Mn2CuGe in P4/mmm, No. 123, neutral V(Ge) center, 32 atoms per supercell | BLYP (remark: doubtful) | total spin magnetic moment of the cell: 44.08 Bohr magnetons
KAgSiF6 in P312, Mg substituting for Ag, 1 in 6 | DFT-PBEsol | total spin magnetic moment of the cell: 1 Bohr magnetons
wolframite-type MgMoO4 in P2/c, Si substituting for Mg, 12.5% Si | MGGAC | total spin magnetic moment of the cell: 1.999 Bohr magnetons | highest spin magnetic moment among all atomic sites: 0.773 Bohr magnetons
NaAgF6 in R-3, No. 148, neutral V(Na) center, 32 atoms per supercell | DFT-PBEsol | total spin magnetic moment of the cell: 1 Bohr magnetons | highest spin magnetic moment among all atomic sites: 0.075 Bohr magnetons